Calculated properties

r2SCAN+rVV10 run on InGaZnO4 (amorphous), reaction Zn-O + NH3 → Zn-NH2 + H-O of one molecule with one Zn-O bond, at one 1.97 Å bond picked as typical, with the attacked Zn bonded to 5 O, and the leaving O to 1 Ga, 1 Zn and 1 In at angles of 99° and 126° to the bond, in the product (remark: a learned potential made the glass; other bonds change too; the attacked bond doesn't fully break) finished: Bader charge of the attacked Zn = 1.33 e, Bader charge of the leaving O = -1.29 e, Bader charge of the molecule's N = -1.38 e, Bader charge of the transferred H = 0.61 e